First-principles data

| formula | symmetry | system | functional | ionisation energy [eV] |
|---|---|---|---|---|
| PbO | Pnma | sheet, 2 layers | BEEF-vdW | 4.8 |